- LaGaOSe2 (space group Pca21): DD-r²SCANH with spin-orbit coupling bandgap difference (lowest direct − fundamental, DD-r2SCANH) 0.00 eV
- AgCdInS₃ (space group Cm, No. 8): DD-r²SCANH with spin-orbit coupling bandgap difference (lowest direct − fundamental, DD-r2SCANH) 0.00 eV
- In₃AsSe₆ (space group P1̄, No. 2): DD-r²SCANH with spin-orbit coupling bandgap difference (lowest direct − fundamental, DD-r2SCANH) 0.51 eV
- SrTiTeO6 (space group P-31c): DD-r²SCANH with spin-orbit coupling bandgap difference (lowest direct − fundamental, DD-r2SCANH) 0.12 eV
- InAl₄Sb₅ (space group Imm2, No. 44): DD-r²SCANH with spin-orbit coupling bandgap difference (lowest direct − fundamental, DD-r2SCANH) 0.23 eV
- Sr2AlNbO6 (space group Fm-3m): DD-r²SCANH with spin-orbit coupling bandgap difference (lowest direct − fundamental, DD-r2SCANH) 0.00 eV
- HgZn₃S₄ (space group Pmn2₁, No. 31): DD-r²SCANH with spin-orbit coupling bandgap difference (lowest direct − fundamental, DD-r2SCANH) 0.00 eV
- ErVO4 (space group I41/amd): DD-r²SCANH (remark: 4f levels left out) bandgap difference (lowest direct − fundamental, DD-r2SCANH) 0.00 eV